NaMgF3 [Pnma], (001) surface, 10.7 Å film
functional: PBEsol+D3(BJ)
electron affinity (EA): 2.0 eV

trigonal Bi2Mg3, (11-20) slab, 4.7 Å thick layer
functional: HSE06
electron affinity (EA): 3.4 eV

theta-Al2O3, (100) slab, 22.9 Å thick layer
functional: HSE06@PBE
electron affinity (EA): 2.0 eV
experiment: Al2O3 (amorphous): electron affinity = 3 eV

Bi2O3 [R-3c], (0001) surface, 9.2 Å film
functional: HSE06@PBE
electron affinity (EA): 1.7 eV

wurtzite AlN, (11-20) slab, 7.8 Å thick layer
functional: HSE06@PBE
electron affinity (EA): 2.6 eV
experiment: AlN (wurtzite, P63mc): electron affinity = 1.9 eV (298 K)

CuAgF4 [P21/c, monoclinic], nanosheet, 1-layer-thick film
functional: PBE+D2
electron affinity (EA): 7.2 eV

BiSbSeTe2 [Cm, monoclinic], (010) slab, 4.2 Å thick layer
functional: PBE
electron affinity (EA): 3.6 eV

monoclinic HfO2 [P21/c], (001) surface, 5.2 Å film
functional: HSEsol
remark: doubtful: the cells may differ in a second way, such as a distortion that only some of them made, so their differences needn't come from the stated change
electron affinity (EA): 2.5 eV
experiment: HfO2 (phase not stated): electron affinity = 2.5 eV

4H-SnS2, nanosheet, 4 layers thick
functional: HSE06@PBE
remark: doubtful
electron affinity (EA): 5.1 eV
experiment: SnS2 (P-3m1): electron affinity = 4.16 eV (single crystal, 300 K, slight surface contamination, possible band bending, XPS and IPES)

Ge3SSeTe [P3m1, trigonal], (11-20) slab, 9.9 Å thick layer
functional: HSE06
electron affinity (EA): 4.0 eV

α-HAlO2, (110) slab, 6.9 Å thick layer
functional: PBEsol
electron affinity (EA): 2.9 eV

GaIn2As2Sb [Imm2, orthorhombic], (100) slab, 6.5 Å thick layer
functional: vdW-DF2
electron affinity (EA): 4.5 eV